First-principles data

A Sn atom (in ClHOSn; bonded to O and Cl, and to 2 O of the surface) of the adsorbed product of the step O-SnCl3* + H2O → O-SnCl2(OH)* + HCl (earlier: SnCl4 binds at O-H and loses Cl as HCl) on (0001)-oriented wurtzite-phase ZnO, surface-hydroxylated to 5.6 bridging OH groups/nm² (coverage 0.92 × 10¹⁴ cm⁻²) was studied in r2SCAN+rVV10 (remark: the slab has an unscreened polarization field; the product may have lower forms), where its interatomic distance between bonded Sn and O atoms equals 2.09 Å, its interatomic distance between bonded Sn and Cl atoms equals 2.31 Å, its minimum Sn–O bond distance to the substrate equals 1.90 Å, its Sn-O bond length to surface (max) equals 2.02 Å and its vertical offset Δz from the highest non-H atom of the pre-adsorption surface equals 1.3 Å.